Calculations on a missing Ba atom (v_Ba) in Ba4MgSi2N6 [Fddd] (16g (0.12, 0.12, 0.47)) with HSE06 (remark: further charges may be stable) yield a (2−/1−) defect level above the top of the valence band of 0.57 eV and a (2−/1−) defect level below the bottom of the conduction band of 1.99 eV.